According to rev-vdW-DF2, the step H2* + Br* → HBr* + H* on the (110) facet of Mo (remark: not checked against measurements) has a reaction energy for separately adsorbed reactants and products of 1.55 eV. According to rev-vdW-DF2, the reaction Al(acac)(CH3)* → Al(CH3)* + acac* on Ru(10-15) (acac: acetylacetonate) (remark: this method puts whole depositions too far uphill) has a reaction energy for separately adsorbed reactants and products of 0.11 eV. According to RPBE//rev-vdW-DF2, the reaction Ir(cyclo[C(CHCH3)CHCHCHCH])* → Ir* + cyclo[C(CHCH3)CHCHCHCH]* on Ir(111) precovered with 5.8 O per nm² (lateral cell area: 1.03 nm²) (remark: this method puts whole depositions too far uphill) has a reaction energy for separately adsorbed reactants and products of 0.42 eV. At the RPBE//r2SCAN+rVV10 level, the etch step (*Si)2(*SiH)SiH + HCl(g) → (*Si)2SiHCl + *SiH2 (HCl breaking the Si-Si dimer bond; doped with As; As in place of a subsurface Si, two bonds from the site) on silicon (100) surface in the 2×1 reconstruction with one hydrogen atom at each end of every dimer (1.18 nm² slab model) (remark: not checked against measurements; a state is metallic, and so sensitive to the k-mesh; for very heavy doping, and the dopant's effect is uncertain by about 0.1 eV) shows an E(product) − E(separated reactants) of -0.31 eV.